Computed values

| Compound | Symmetry | Case | Theory | Remark | ²⁷Al isotropic hyperfine coupling constant [MHz] | Axial hyperfine coupling constant b of ²⁷Al with A∥ = a + 2b [MHz] |
|---|---|---|---|---|---|---|
| wurtzite aluminum nitride | P6₃mc, no. 186 | H–N complex (Hᵢ–Nᵢ), charge +1, spin 1/2, about C1 symmetry, nucleus: Al with 4 N at 1.85 to 1.87 Å, 1.85 Å from the atom with the most spin | PBEsol on HSE06 geometries | the isotropic part lacks core polarization | -18.5 | 0.58 |
| sapphire (aluminum oxide) | - | C–O complex (C_Al–Oᵢ), charge +2, spin 1/2, about C1 symmetry, nucleus: Al with 6 O at 1.79 to 2.10 Å, 1.93 Å from the atom with the most spin | PBEsol on HSE06 geometries | the isotropic part lacks core polarization | -12.7 | 0.73 |
| alpha-quartz silicon dioxide | P3₂21, no. 154 | Al–As complex (Al_Si–As_Si), charge +1, spin 1/2, about C1 symmetry, nucleus: Al with 4 O at 1.68 to 1.81 Å, part of the defect, 1.81 Å from the atom with the most spin | PBEsol on HSE06 geometries | HSE06, which gave the structure, may spread the hole too far; the isotropic part lacks core polarization | -21.2 | 0.37 |
| 4H-silicon carbide | P6₃mc, no. 186 | Al replacing Si (Al_Si), 4H polytype, charge 0, spin 1/2, on the hexagonal site of Si, about C1 symmetry, nucleus: Al with 4 C at 1.97 to 2.01 Å, part of the defect, 2.01 Å from the atom with the most spin | PBEsol on HSE06 geometries | the cell is far too small for this state; sensitive to the k-mesh; rough, as it's sensitive to the k-mesh; the isotropic part lacks core polarization | -5.89 | 2.78 |
| monoclinic hafnia | P2₁/c, no. 14 | Al–N complex (Al_Hf–N_O), charge +3, spin 1/2, on the O site with 3 Hf at a mean 2.08 Å, about C1 symmetry, nucleus: Al with 4 O at 1.81 to 1.89 Å and 1 N at 1.92 Å, part of the defect, 1.92 Å from the atom with the most spin | PBEsol on HSE06 geometries | the isotropic part lacks core polarization | 21.8 | 3.90 |